DFT results

ScBr2Cl in C2/m / HSE06 / calculated smallest valence-to-conduction band separation at the same k-point 4.14 eV / calculated fundamental gap including spin–orbit effects 4.10 eV
Fe3Rh3Ir2 in Pmmm, 193Ir Mössbauer effect / r²SCAN / iridium isomer shift referenced to metallic iridium 0.69 mm/s
Ca3Ag2Au in Cmmm / r²SCAN / optical dielectric constant (real part, 633 nm) -6.1 / optical dielectric constant (imaginary part, 633 nm) 7.8
C11H12N4O in P-1 / r2SCAN+rVV10 / E(VB) − E(VB−1) 0.34 eV
Sc6Sb5As in C2/m / r²SCAN / bare conduction-electron plasma energy E_p 2.64 eV / lowest plasmon frequency 15.86 eV / solar absorptance of an opaque sample 56 % / daylight transmittance of a 10 nm film 29 % / hyperbolic bandwidth 0.00 eV / absorptive part ε_2 of the interband dielectric function averaged from 800 to 2500 nm 11
K2HgPt(CN)6·2H2O in P2_1/c / r2SCAN+rVV10 / E_form -0.29 eV atom⁻¹
Tb2ZnMnO6 in P21/c / r2SCAN+U / principal component of the electric field gradient at the zinc site -1.70 ×10²¹ V/m² / zinc electric field gradient (EFG) asymmetry parameter 0.80 / absolute value of eQV_zz/h at the zinc nucleus 5.02 MHz / maximum zinc nuclear quadrupole resonance (NQR) frequency 1.37 MHz / principal component of the electric field gradient at the manganese site 1.35 ×10²¹ V/m² / manganese electric field gradient (EFG) asymmetry parameter 0.25
Ca3Pt2Au in P4/mmm / r²SCAN / plasma energy ħω_p 5.25 eV / rms Fermi velocity ⟨v_F²⟩^(1/2) 8.50 ×10⁵ m/s / product of resistivity and mean free path 17.2 ×10⁻¹⁶ Ω m² / ħω_p,min 4.92 eV / highest plasma frequency ω_p in any direction 5.42 eV / product of bulk resistivity and mean free path (ρ_0λ) along the optimal axis 15.8 ×10⁻¹⁶ Ω m²